- Ga₃O₁₂V₂Y₃ (space group C2/c, no. 15): r2SCAN+U nearest neighbours (Ga–O) 1.84 Å, nearest neighbours (V–O) 2.01 Å, nearest neighbours (Y–O) 2.33 Å